{"compound": "O₂₀Sn₉Ti", "space_group": "C2/m", "system": "Pm(Sn), most favourable growth environment for this defect, position 4i, (x, y, z) = (0.2, 0, 0.2)", "method": "r2SCAN with HSE06 band edges", "remark": "further charges may be stable", "formation energy (charge +1, Fermi level at VBM) [eV]": 3.44, "formation energy (charge 0, Fermi level at VBM) [eV]": 3.16, "formation energy (charge -1, Fermi level at VBM) [eV]": 4.00}
{"compound": "ZnO0.969S0.031", "space_group": "F-43m", "system": "random alloy", "method": "r2SCAN", "E_f [eV atom⁻¹]": -1.60}
{"compound": "Ga3Al2P3S3", "space_group": "Pmm2", "system": "N on S's site, site 2h at 0.5 0.34 0.73", "method": "r2SCAN with HSE06 band edges", "remark": "further charges may be stable", "no. of unpaired e⁻ (charge 0)": 1, "no. of unpaired e⁻ (charge -1)": 0.00}
{"compound": "Hf₂N₂O", "space_group": "P1", "system": "Vac(N), Wyckoff position 1a (0.98, 0.2, 0.92)", "method": "HSE06", "remark": "further charges may be stable", "transition level ε(3+/2+) measured from the VBM [eV]": 1.31, "transition level ε(3+/2+) measured down from the CBM [eV]": 1.86, "transition level ε(2+/+) measured from the VBM [eV]": 1.88, "transition level ε(2+/+) measured down from the CBM [eV]": 1.28}
{"compound": "O₉Sr₃Ti₂V(110) surface", "space_group": "C2/m", "system": "terminated by half a layer of O, with SrVO beneath, from the bulk band edges", "method": "HSE06", "ionization potential (IP) [eV]": 6.38}
{"compound": "RbSb₂(201̄) surface", "space_group": "C2/m", "system": "Rb-terminated, with Sb beneath", "method": "r2SCAN+rVV10", "Δz of surface Rb (positive away from the slab center) [Å]": -0.37}
{"compound": "NaYAt4", "space_group": "P2/m", "method": "r2SCAN+rVV10", "computed 1L band gap [eV]": 2.30, "computed E_g (monolayer, with SOC) [eV]": 1.56}
{"compound": "baddeleyite (O₂Zr)", "system": "Se(O), site multiplicity 4, Wyckoff letter e, coordinates 0.43 0.17 0.66", "method": "r2SCAN with HSE06 band edges", "remark": "further charges may be stable", "transition level ε(4+/2+) measured from the VBM [eV]": 1.64, "transition level ε(4+/2+) measured down from the CBM [eV]": 3.57, "transition level ε(2+/0) measured from the VBM [eV]": 2.27, "transition level ε(2+/0) measured down from the CBM [eV]": 2.94, "transition level ε(0/2−) measured from the VBM [eV]": 5.17, "transition level ε(0/2−) measured down from the CBM [eV]": 0.04}
{"compound": "β-HfS₃Sr", "system": "Co(Hf), at the allowed chemical potentials that minimize its formation energy", "method": "r2SCAN with HSE06 band edges", "formation energy with the Fermi level at midgap [eV]": 1.56}
{"compound": "RuSc₃Zn₂(101) surface", "space_group": "P4/mmm", "system": "ScZn-terminated, with ScRu beneath", "method": "r2SCAN", "γ_surf [J/m^2]": 1.76}
{"compound": "Mn2Sb3Te", "space_group": "Pm", "system": "(001) surface, ending in Te over Mn and, on the other side, ending in Sb over Mn", "method": "r2SCAN", "surface energy averaged over both terminations [J/m^2]": 0.49, "azimuthally averaged mean surface stress (tensile > 0) [N/m]": 1.3}
{"compound": "MgN₂Zr", "space_group": "R3̄m", "system": "Li(Mg)", "method": "DD-RSH-CAM", "transition level ε(0/−) measured from the VBM [eV]": 0.00, "transition level ε(0/−) measured down from the CBM [eV]": 2.23}
{"compound": "HfSe₃", "space_group": "P2₁/m", "system": "Vac(Se), Wyckoff site 2e at 0.61, 0.25, 0.83, growth conditions giving the lowest defect formation energy", "method": "r2SCAN+rVV10 with HSE06 band edges", "formation energy (charge 0, Fermi level at VBM) [eV]": 0.63}
{"compound": "ordered Mg₀.₂₅Zn₀.₇₅S", "space_group": "P4̄3m", "system": "Li(Zn)", "method": "r2SCAN with HSE06 band edges", "remark": "further charges may be stable", "zero-phonon line energy E_ZPL for capture of an electron by the defect with charge 0 [eV]": 3.07, "Franck–Condon shift for electron capture at charge 0 [eV]": 0.62, "mean phonon energy E_ph for capture of an electron by the 0 charge state [meV]": 30, "lower limit on the Huang–Rhys factor for electron capture by a center of charge 0": 20.6, "classical activation energy for non-radiative electron capture by a centre of charge 0 [eV]": 2.43, "luminescence band maximum for radiative capture of an electron by the defect with charge 0 [eV]": 2.45}
{"compound": "Co₂ErSi₂(101) surface", "space_group": "I4/mmm", "system": "terminated by half a layer of Er, with Co beneath", "method": "r2SCAN", "work function Φ [eV]": 3.51}
{"compound": "Br₄ORbU", "space_group": "C2/m", "method": "r2SCAN+rVV10", "exfoliation energy (E_exf) [meV/Å^2]": 12.5, "exfoliation energy per atom [meV per atom]": 60, "ionisation energy I of the free-standing layer [eV]": 6.97}